DFT results

crystal, space group, case, method, distance from Cl to its farthest first-shell neighbor [Å], average transverse strain [%]
PbSiCl6, C2, -1.2% uniaxial deformation along [100], PBE+D3(BJ), 2.258, 0.398